{"compound": "orthorhombic Sr2CaAu", "space_group": "Pnma, #62", "method": "DFT (r2SCAN)", "formation energy [eV/atom]": -0.46}
{"compound": "hexagonal Ca2ZrIr3", "space_group": "P63/mmc, #194", "method": "DFT (r2SCAN)", "formation energy [eV/atom]": -0.64}
{"compound": "tetragonal YNiRuP2", "space_group": "I-4m2, #119", "method": "DFT (r2SCAN)", "formation energy [eV/atom]": -1.02}
{"compound": "Ca2PdCu4As3", "space_group": "P-4m2", "method": "DFT (r2SCAN)", "formation energy [eV/atom]": -0.58}
{"compound": "cubic Ba4SrB3N6", "space_group": "Im-3m, #229", "method": "DFT (r2SCAN)", "formation energy [eV/atom]": -1.15}
{"compound": "orthorhombic La3GaSe6", "space_group": "Cmc21, #36", "method": "r²SCAN+rVV10", "formation energy [eV/atom]": -1.93}
{"compound": "rhombohedral AgInTe2", "space_group": "R3m, #160", "method": "r²SCAN+rVV10", "formation energy [eV/atom]": -0.26, "observed": "AgInTe2 (I-42d): formation enthalpy = -123 kJ/mol"}
{"compound": "rhombohedral Ba2AcNbO6", "space_group": "R-3, #148", "method": "DFT (r2SCAN)", "formation energy [eV/atom]": -3.24}